DFT results

* surface step CH3CH* + O* → CH2CH* + OH* on the (10-11) face of ruthenium: r²SCAN+rVV10//rev-vdW-DF2 (remark: the same calculation in rev-vdW-DF2 missed its lab check) activation energy E_a (reference: reactants adsorbed separately) 1.27 eV
* c-[CCH2CH2CH(O)CHCH2CH2CH]* + O* → c-[CCH(O)CH2CH2CCHCH2CH2]* + OH* on Rh(211): optB88-vdW//rev-vdW-DF2 (remark: the same calculation in rev-vdW-DF2 missed its lab check) activation energy E_a (reference: reactants adsorbed separately) 1.63 eV
* the reaction Mo(CH2CHCH2)* + O* → Mo(CH2CCH2)* + OH* on Mo(111): r²SCAN+rVV10//rev-vdW-DF2 (remark: the same calculation in rev-vdW-DF2 missed its lab check) activation energy E_a (reference: reactants adsorbed separately) 1.36 eV
* reaction Ir(EtCp)(CO)2* + O* → Ir(cyclo[C(CHCH3)CHCHCHCH])(CO)2* + OH* on Ir(111): r²SCAN+rVV10//rev-vdW-DF2 (remark: the same calculation in rev-vdW-DF2 missed its lab check) activation energy E_a (reference: reactants adsorbed separately) 1.17 eV